Formula & Space group & Functional & Theoretical band gap [eV] \\
\hline
cubic NiZn$_{3}$ & Fm$\bar{3}$m, #225 & r²SCAN & 0.00 \\